amorphous Al2O3 with 7.2 OH per nm², surface Al atom (bonded to 4 O, and to N of the adsorbate; 1.7 Å below the adsorbate-free surface's top heavy atom) beside intact adsorbed Al(NMe2)3, coverage 0.90 per nm² by HSE06 ΔSCF on r2SCAN+rVV10 geometries (remark: its lab check passed, but had no case like this; one small patch, and a learned potential made the glass; the surface is metastable, as it has a lower form; its calibration, in a metal, may not carry over; at best metastable, as a reacted form is lower; a bond of the surface opens) => Al 2p3/2 XPS binding energy referred to the vacuum level of the surface before adsorption and calibrated to a single measured peak 79.41 eV
clean (110)-oriented RuAl surface, surface Al atom (bonded to 6 Ru and 4 Al, and to W of the adsorbate; 0.1 Å below the adsorbate-free surface's top heavy atom) beside reacted W(CO)6 (split into C4O4W (on Al and Ru) and 2 × CO (on Ru)), adsorbed at a surface density of 1.00 × 10¹⁴ per cm² by PBEsol ΔSCF on r2SCAN+rVV10 geometries (remark: its lab check passed, but had no case like this; its calibration, in a metal, may not carry over; other products may be lower) => Al 2p3/2 core-level binding energy (CLBE, Fermi-level reference, aligned to one measured peak) 71.88 eV